Calculated properties

Within DFT-r2SCAN, BrCsI5RbSi (No. 44) is found to have a longest distance from Rb to its first shell of neighbours of 4.076 Å.
Within DFT-PBEsol, ordered Rb0.4K0.6Cl (No. 12) (-1% biaxial strain in the (001) plane) is found to have a longest distance from Rb to its first shell of neighbours of 3.351 Å and a strain normal to the (001) plane of 1.037 %.